Calculated properties

According to HSE06 hybrid DFT, orthorhombic Mg8Pd2Sn3 (space group Cmmm) has a density of states within about 0.4 eV of the Fermi energy of 0.266 states/eV per atom.
At the r2SCAN+SOC level, tetragonal Sc2Te (space group I4/mmm) shows a density of states within about 0.4 eV of the Fermi energy of 0.852 states/eV per atom.
At the DFT (PBEsol) level, neutral interstitial N in orthorhombic TiTaAl4 (space group Cmcm) (calculated in a cell of 36 atoms) shows a density of states within about 0.4 eV of the Fermi energy of 0.460 states/eV per atom.
At the SG4 level, a Zn atom occupying a Ti lattice site in B11 TiAu (site fraction 1/16) shows a density of states within about 0.4 eV of the Fermi energy of 0.691 states/eV per atom.
At the PBEsol+D3(BJ) level, an Al atom occupying a S lattice site (3-fold site) in monoclinic Sb2AsS2 (space group C2/m) (with 5% aluminum) shows a density of states within about 0.4 eV of the Fermi energy of 0.146 states/eV per atom.
According to HSE12, neutral Sr on the Ca site (next to 3 Ca, 1 Sr and 12 Zn) in trigonal ordered Sr0.25Ca0.75Zn2 (space group P3m1) (calculated in a cell of 36 atoms) has a density of states within about 0.4 eV of the Fermi energy of 0.350 states/eV per atom.
At the r2SCAN+rVV10 level, neutral Ti on the Mo site (next to 6 Mo and 2 Ti) in orthorhombic TiMo3 (space group Cmmm) (calculated in a cell of 36 atoms) (remark: doubtful: the average over energy may be far from the value at the Fermi level itself, and can even change the other way) shows a density of states within about 0.4 eV of the Fermi energy of 0.842 states/eV per atom.
At the GAM level, tetragonal HfZrCN (space group I-4m2) shows a density of states within about 0.4 eV of the Fermi energy of 0.242 states/eV per atom.
At the PBEsol+SOC level, C substituting for B in SrCaPt8B2 (space group P6/mmm) (25% C) shows a density of states within about 0.4 eV of the Fermi energy of 0.515 states/eV per atom.
At the r2SCAN meta-GGA level, ScMoB2 (space group Amm2) shows a density of states within about 0.4 eV of the Fermi energy of 0.358 states/eV per atom.
At the r2SCAN meta-GGA level, a Hf atom occupying an Al lattice site in B2 CoAl (with 12.5% hafnium) shows a density of states within about 0.4 eV of the Fermi energy of 0.380 states/eV per atom, a spin polarization P close to the Fermi level of 51.98 % and a maximum spin magnetic moment on a single atom of 0.366 μB.
According to optB86b-vdW, a Ru atom occupying a Si lattice site in hexagonal Hf5Si3 (space group P63/mcm) (site fraction 1/12) has a density of states within about 0.4 eV of the Fermi energy of 0.602 states/eV per atom.
According to optB86b-vdW+U, orthorhombic TiHf2NbO8 (space group Cmm2) has a density of states within about 0.4 eV of the Fermi energy of 0.066 states/eV per atom, a spin polarization P close to the Fermi level of 45.22 % and a maximum spin magnetic moment on a single atom of 0.855 μB.
At the HISS level, neutral interstitial Ar in hexagonal ordered Nb2In0.5Ga0.5C (space group P-6m2) (calculated in a cell of 32 atoms) shows a density of states within about 0.4 eV of the Fermi energy of 0.306 states/eV per atom.
At the r2SCAN+D3(BJ) level, a Bi atom occupying a S lattice site (next to 1 Mo and 2 Ti) in monoclinic TiMo3S2Se6 (space group Cm) (site fraction 1/4) shows a density of states within about 0.4 eV of the Fermi energy of 0.290 states/eV per atom.
At the HSE06 hybrid DFT level, a Li atom occupying a Pt lattice site (next to 3 Pt and 3 Te) in mitrofanovite Pt3Te4 (site fraction 1/12) shows a density of states within about 0.4 eV of the Fermi energy of 0.282 states/eV per atom.